Simulation summary

compound; symmetry; system; functional; remark; result
c-Si; -; complex of an interstitial F atom and substitutional S, charge +1, atom: S with 3 Si at 2.29 to 2.30 Å and 1 F at 2.46 Å, part of the defect; PBEsol ΔSCF on r²SCAN geometries; "such values missed their lab check, which had only other elements; one k-point can split like atoms by about 0.3 eV; less sure, as charge may have moved towards the hole"; ΔEB(S 2p) relative to S_Si (q = 0) 0.14 eV
quartz (SiO₂); P3₂21; complex of an interstitial Cu atom and a substitutional S impurity at the O site, charge +1, atom: S with 2 Si at 2.12 to 2.13 Å and 1 Cu at 2.13 Å, part of the defect; HSE06 ΔSCF on r²SCAN geometries; such values missed their lab check, which had only other elements; ΔEB(S 2p) relative to S_O (q = 0) 1.65 eV
2H-MoS2; P63/mmc; N on S's site next to a vacancy of S, 2H polytype, at the measured lattice, charge +1, atom: S with 3 Mo at 2.37 to 2.42 Å, 3.3 Å from the defect; PBEsol ΔSCF on r²SCAN geometries; "such values missed their lab check, which had only other elements; less sure, as charge may have moved towards the hole"; S 2p core-level binding energy shift from the defect-free crystal 0.44 eV
2H-WS₂; -; complex of an interstitial H atom and a S-site vacancy, 2H polytype, at the measured lattice, charge +1, atom: S with 3 W at 2.39 to 2.41 Å, 4.0 Å from the defect; r²SCAN ΔSCF; such values missed their lab check, which had only other elements; "S 2p core-level binding energy shift from the defect-free crystal 0.51 eV; initial-state contribution to the S 2p core-level shift relative to the perfect crystal 0.56 eV; final-state contribution to the S 2p core-level shift relative to the perfect crystal -0.05 eV"